Compound  Symmetry  Theory  Volume per atom [Å³/atom]
Ca2La3Ru  Immm  r2SCAN  38
Ni₉V₂Si  P4/mmm  r2SCAN  11
AgY₂S  Cmcm  r2SCAN  23
Cd₂PbNaCl₈  P2/m  r2SCAN+rVV10  26
CeIn2GaI6  R3  r2SCAN+U  46
InTi4Se8  F-43m  r2SCAN  23
K₈O₃Br₂  C2/m  r2SCAN+rVV10  31
Mn₂MoTa₃  P4/mmm  r2SCAN  15
MnAg₇F₁₂  P1̄  r2SCAN+U  14
SnSc₆Ge₂Te₃  C2/m  r2SCAN  24
MgNa₂GeCl₆  R3  r2SCAN  24
CaLaZn10  Pmmm  r2SCAN  17
HfZrPd4Al2  P-6m2  r2SCAN  17
ZrVGa  Pnma  r2SCAN  18
Al₂PdBa  Cmcm  r2SCAN  25
C₁₆H₂₈Cl₂N₄NiO₈  P1̄  r2SCAN+rVV10  9